Simulation summary

Cu5Sn (R32) / r2SCAN / softest optical mode frequency at q = 0 (negative if unstable) 78.96 cm^-1